We ran PBE on Pb4SnSe3Te2 (Cm) and found that its lattice constant a is 7.745 Å, its lattice constant b is 4.472 Å, its lattice constant c is 18.48 Å, its density is 7.545 g/cm³, its mean distance to the nearest neighbour is 3.117 Å and its β of the conventional cell is 97.99 °.

When cubic B₃Eu₄N₆Na (Im3̄m, cubic) is calculated with PBE+U, the lattice constant a is 7.551 Å.